{"compound": "β-Si3N4", "space_group": "P63/m", "system": "Sr on Si's site, charge -2, Sr relaxed off the site, like an interstitial beside a vacancy", "method": "DFT (r2SCAN)", "on-site force constant of Sr (softest direction) [eV/Å²]": 6.4, "on-site force constant of Sr (intermediate direction) [eV/Å²]": 11.1, "on-site force constant of Sr (stiffest direction) [eV/Å²]": 22.0}